DFT results

intergranular diffusion of C along the Σ5 (310)[001] symmetrical tilt boundary in fcc Cu | RPBE (remark: the same calculation in r2SCAN missed its lab check) | C interstitial migration barrier along [001] 0.63 eV | C interstitial migration barrier along [1-30] 0.97 eV
C diffusion along the coherent interface of Rh(111) with Ru(0001), 1:1 lattice match, 0° rotation, strains of -0.6% and -0.6% in Ru | DFT-PBEsol (remark: the same calculation in r2SCAN missed its lab check; an idealized interface) | C interstitial migration barrier along [-101] 1.76 eV | C interstitial migration barrier along [1-21] 1.76 eV